Computed values

At the LDA on r2SCAN+rVV10 geometries level, a free-standing (-111) slab of monoclinic (P21/c) Hf0.5Zr0.5O2 with 6 cation layers (Hf and Zr in alternate planes, with 2 H2O taken up on each face, doped with 1 Si for Hf per 44 Å² cell, dopants in the middle layers) (remark: not checked against measurements) shows a solution energy (taking up α-cristobalite and giving off monoclinic HfO2) of 1.919 eV per Si.